First-principles data

Formula & Symmetry & Case & Method & Result \\
\hline
Rb2O & P-3m1 & - & optB86b-vdW & calculated E$_{g}$^dir 0.94 eV \\
GaAl$_{2}$Si$_{2}$As$_{3}$ & P6$_{3}$mc & - & r²SCAN+rVV10 & calculated band gap E$_{g}$ 1.22 eV \\
Mg$_{6}$Sn$_{2}$Sb (magnesium tin antimonide) & P$\bar{3}$m1 & (0001) surface & r²SCAN & surface energy per unit area 0.53 J/m^2 \\
BaMgHgSb$_{2}$ (barium magnesium mercury antimonide) & Pnma & temperature: 600, bands: hse06, carriers: electrons, doping: 19 & AMSET without the carriers' screening of phonons (r²SCAN's bands fitted to HSE06's, with spin-orbit coupling) & AMSET electron drift mobility at T = 600 K 51 cm²/(V s); electron mobility μ$_{e}$ at 600 K along the second-highest-mobility axis (AMSET) 40 cm²/(V s); ratio of POP to total scattering rate for electrons in the pristine crystal at T = 600 K 95 %; electron POP scattering rate at 600 K (undoped crystal) 114.0 per ps; μ$_{e}$ (n = 10¹⁹ cm⁻³, 600 K, AMSET) 48 cm²/(V s); σ (AMSET, n$_{e}$ = 10¹⁹ cm⁻³, T = 600 K) 78 S/cm \\
Mg$_{3}$WO$_{2}$(OH)$_{2}$S$_{2}$ & P3m1 & - & DD-r²SCANH with spin-orbit coupling & DD-r2SCANH minimum direct gap minus fundamental gap 0.37 eV \\
Ag2MgGeTe4 & I-4 & temperature: 900, bands: hse06, carriers: electrons, doping: 19 & phonons at Γ and the response to a field (r²SCAN+rVV10) & static dielectric constant ε$_{s}$ (AMSET input) 11.7; effective polar phonon frequency in energy units 21 meV \\
TlVTeO$_{6}$ & Ima2 & temperature: 300 & HSE06 & HSE06 lattice thermal conductivity κ$_{lat}$ in the c direction at 300 K from the phonon Boltzmann equation 1.16 W/(m K) \\
KPtSi$_{2}$P & I4mm & - & GGA-PBEsol & formation enthalpy -0.41 eV per atom \\